MACE-MPA-0 (machine-learned potential) predicts that the (11-20) surface of Mg2CdZnO4 in P3m1 (8.3 Å film) has a specific surface energy of 0.96 J m-2.
N12 gives Sc₄RuIr₃ in I4/mmm a density of states within about 0.4 eV of the Fermi energy of 0.320 states/eV per atom.
DFT (r2SCAN) gives the (110) surface plane of Zr₂Ta₃C₅ in I4/mmm (9.1 Å slab) an average nearest-neighbor distance of 2.173 Å, a slab thickness d between the centres of the outermost atoms of 7.043 Å and a minimum interatomic distance of 2.027 Å.
DFT (r2SCAN) gives the (001) surface plane of MgScZn₃ in Cmcm (6.5 Å slab) a WF of 4.23 eV.
DFT (r2SCAN) predicts that Sc₂Sb in P4/nmm has a formation energy from the elements of -0.91 eV atom⁻¹.
DFT (PBEsol) gives BaYPd₂Ga₂ in P3̄m1 (remark: without LO-TO splitting) a highest Γ-point phonon frequency of 193 1/cm.
MACE-MPA-0 (machine-learned potential) predicts that a neutral Pd vacancy in La5Pd2Au in I4/mcm (32-atom cell, from the pure elements) has an E_f of 2.16 eV.
SevenNet-0 (machine-learned potential) gives V4Mn7NiGa4 in P-43m a bulk modulus B of 164 GPa.